crystal & symmetry & system & method & remark & formation energy relative to that of V on Co's site [eV] & relative formation energy of V (most stable site = 0) under extreme Co-rich conditions, at which a native defect forms at no energy cost [eV] & relative formation energy of V (most stable site = 0) under extreme Si-rich conditions, at which a native defect forms at no energy cost [eV] & defect formation energy relative to the lowest-energy V site, with chemical potentials halfway between their extremes [eV] \\
\hline
cobalt disilicide & Fm-3m, no. 225 & Co vacancy defect neighboring vanadium in an interstitial position, in a hole beside the vacant site & r²SCAN & not checked against measurements & -1.35 & 1.46 & 0.53 & 0.99 \\